When Sb2O3 [Pnma] is calculated with r2SCAN, the total magnetic moment per atom is 0.00 Bohr magnetons per atom.

We ran r2SCAN+rVV10 on the Pd-Au-Tl compound Pd₂AuTl₃ [Cmmm] and found that its total magnetic moment per atom is 0.00 Bohr magnetons per atom.

When the Mg-Ru-Rh compound Mg₂RuRh [Pmmn] is calculated with r2SCAN, the total magnetic moment per atom is 0.00 Bohr magnetons per atom.

We ran HSE06 on sodium gold telluride (NaAuTe) [Cmcm] and found that its total magnetic moment per atom is 0.00 Bohr magnetons per atom.

When potassium chloride (KCl₃) [P3̄c1] is calculated with r2SCAN+rVV10, the total magnetic moment per atom is 0.00 Bohr magnetons per atom.

When Li5Ta5W3O24 [R3] is calculated with r2SCAN, the total magnetic moment per atom is 0.00 Bohr magnetons per atom.

When barium thorium gold antimonide (BaThAu₂Sb₂) [P6̄m2] is calculated with PBEsol, the total magnetic moment per atom is 0.00 Bohr magnetons per atom.

When the Y-Cd-Sn compound YCdSn₂ [P4/mmm] is calculated with PBE, the total magnetic moment per atom is 0.00 Bohr magnetons per atom.

When TlBiSF2 [P3m1] is calculated with r2SCAN+rVV10, the total magnetic moment per atom is 0.00 Bohr magnetons per atom.

When K2Li7Au [Amm2] is calculated with r2SCAN, the total magnetic moment per atom is 0.00 Bohr magnetons per atom.

We ran r2SCAN on thallium magnesium selenide (Tl₂MgSe₂) [P3̄m1] and found that its total magnetic moment per atom is 0.00 Bohr magnetons per atom.

When Cs2TeI4 [P4/mmm] is calculated with r2SCAN+rVV10, the total magnetic moment per atom is 0.00 Bohr magnetons per atom.

We ran PBEsol on the Mg-Cd compound Mg₂Cd [I4/mmm] and found that its total magnetic moment per atom is 0.00 Bohr magnetons per atom.

When Cd₂SiO₄ [I4̄2m] is calculated with r2SCAN, the total magnetic moment per atom is 0.00 Bohr magnetons per atom.

We ran r2SCAN+rVV10 on K3BC2N2 [Imm2] and found that its total magnetic moment per atom is 0.00 Bohr magnetons per atom.

We ran r2SCAN+rVV10 on ScI₃Cl₆ [R3̄] and found that its total magnetic moment per atom is 0.00 Bohr magnetons per atom.